DFT results

Compound & Symmetry & Method & Remark & Electrochemical double layer capacitance per unit area at the RPBE level [μF/cm²] & Potential of zero charge (RPBE) [V] \\
\hline
Pd$_2$AuBi & Fm-3m, cubic & RPBE & on (110) & 14.6 & -0.24 \\
LiNi$_4$Cu$_7$ & P-1, triclinic & RPBE & on (−121) & 17.2 & -0.49 \\
L12 Cu$_3$Au & Pm-3m, cubic & RPBE & on (111) & 18.2 & -0.06 \\
Fe$_2$Co$_3$Ga & P-3m1, trigonal & RPBE & on (10−14) & 18.4 & -0.18 \\
NaSn$_2$S$_3$ & Immm, orthorhombic & RPBE & on (110) & 9.4 & -0.69 \\
Co$_4$GaGe$_3$ & R3, rhombohedral & RPBE & on (11−20) & 14.8 & 0.02 \\
CoNi$_3$Ge$_4$ & P2$_1$/m, monoclinic & RPBE & on (012) & 16.4 & -0.20 \\
Cu$_5$Ag$_3$ & P4/mmm, tetragonal & RPBE & on (001) & 17.0 & -0.58 \\
Pd6Ag5Sn & P2/m & RPBE & on (001) & 16.1 & -0.26 \\
MnP-type PdGe & - & RPBE & on (011) & 16.2 & -0.24 \\
Pd$_3$S$_8$ & R-3, rhombohedral & RPBE & on (10−11) & 13.0 & 0.58 \\
PdAsS & P2$_1$3, cubic & RPBE & on (100) & 13.0 & 0.17 \\
delta-Sb$_2$Te & - & RPBE & on (0001) & 10.8 & -0.59 \\
ZnPbBiAs & R3m & RPBE & on (11−20) & 15.5 & -0.72 \\
Pd$_5$AgSn$_3$ & P6$_3$/mcm, hexagonal & RPBE & on (10−10) & 16.1 & -0.19 \\
Pd$_3$Te$_4$ & C2/m, monoclinic & RPBE & on (20−1) & 13.1 & -0.01 \\
ErMn$_6$Sn$_6$ & P6/mmm, hexagonal & RPBE & on (0001) & 16.6 & -0.30 \\
CoCdIn$_2$ & P4$_2$/mnm, tetragonal & RPBE & on (111) & 19.7 & -0.82 \\
Bi$_3$Te$_4$ & R-3m, rhombohedral & RPBE & on (0001) & 13.9 & -0.53 \\
CoAuSn2 & P-3m1 & RPBE & on (10−10) & 18.7 & -0.48 \\
Pd$_3$Ge & I4/mcm, tetragonal & RPBE & on (101) & 15.6 & -0.02 \\
CuGa & Pnma & RPBE & on (100) & 16.5 & -0.55 \\
Fe$_3$Co$_4$Ge$_2$ & P-3m1, trigonal & RPBE & on (01−13) & 18.8 & -0.18 \\
Ni$_3$RhGe$_8$ & Pm-3m, cubic & RPBE & on (111) & 15.3 & -0.39 \\